Simulation summary

compound  symmetry  method  magnetization M [μB/atom]
epsilon-zinc hydroxide  -  r2SCAN+D4  0.00
CuLiP  I4/mmm  PBEsol  0.00